Computed values

| Crystal | Symmetry | Method | Result |
|---|---|---|---|
| Cs2Li12Te7 | P-3 | r2SCAN+rVV10 | E_above_hull 28 meV atom⁻¹; cohesive energy 3.01 eV per atom; mass density 3.93 g/cm^3; formation energy with SOC -1.171 eV per atom |
| Ti2PtCu | I4/mmm | r²SCAN | Fermi-level density of states 0.88 per eV per atom |
| Ca4In3Ge | P4/mmm | r²SCAN | absorption cross section per particle volume (C_abs/V) for a small sphere immersed in water, 400 to 700 nm 27 μm²/μm³; absorption cross section per particle volume (C_abs/V) for a small sphere immersed in water, 700 to 1350 nm 5.2 μm²/μm³ |
| MgZrNiCu | F-43m | r²SCAN | shear modulus of elasticity 46.9 GPa; Young modulus 124 GPa; Poisson's ratio (μ) 0.33; mass density 6.37 g/cm^3; inverse volume compressibility 119 GPa; universal elastic anisotropy (A_U) 0.15 |